First-principles data

Compound; Space group; System; Theory; Remark; Result
m-ZrO2; -; Cr(Zr) center, charge +1, spin 1/2, about C1 symmetry, nucleus: Zr with 7 O at 2.06 to 2.31 Å, 3.33 Å from the atom with the most spin; r²SCAN on HSE06 geometries; not checked against measurements; quadrupole coupling eQVzz/h of ⁹¹Zr -32.3 MHz
ZrHfO4; Pc; (Sc(Hf)–La(Hf)) defect complex, polar orthorhombic phase, Hf and Zr in alternate (001) planes, charge -1, spin 1/2, about C1 symmetry, nucleus: Zr with 7 O at 2.03 to 2.30 Å, 3.96 Å from the atom with the most spin; PBEsol on HSE06 geometries; this charge is never the stable one; "quadrupole coupling eQVzz/h of ⁹¹Zr 23.6 MHz; net spin on the atom (in its Voronoi cell) 0.011 electrons"